## NiAs-type TiAs (space group P63/mmc), under 2 GPa pressure
HSE06 hybrid DFT results
N(E) within ~0.2 eV of EF: 0.582 states/eV per atom
average Fermi velocity: 3.152 10⁵ m/s

## orthorhombic TaWTi (space group Amm2)
SG4 results
N(E) within ~0.2 eV of EF: 1.161 states/eV per atom

## cubic NbIrCo4 (space group F-43m)
DFT-LDA results
N(E) within ~0.2 eV of EF: 1.701 states/eV per atom
spin polarization near the Fermi level: -55.64 %
maximum local spin moment: 1.313 μB

## trigonal Nb2CuCS2 (space group P3m1), under 10 GPa pressure
MN15-L results
N(E) within ~0.2 eV of EF: 0.243 states/eV per atom